ordered In1.5Al0.5Se3 [R3, #146] (+1.5% equibiaxial strain in (0001)) was studied in PBEsol (remark: without LO-TO splitting), where its highest optical phonon frequency at Γ equals 252 1/cm.